Computed values

r2SCAN with spin–orbit coupling predicts that positive charge carriers (holes) in Pb(SeO3)2 (P2_1/c, monoclinic) has a Seebeck coefficient (1e+18 cm⁻³ doping, 600 K) of 712 μV K⁻¹, a Seebeck coefficient (1e+19 cm⁻³ doping, 600 K) of 514 μV K⁻¹, a Seebeck coefficient (1e+20 cm⁻³ doping, 600 K) of 317 μV K⁻¹ and a Seebeck coefficient (1e+21 cm⁻³ doping, 600 K) of 135 μV K⁻¹.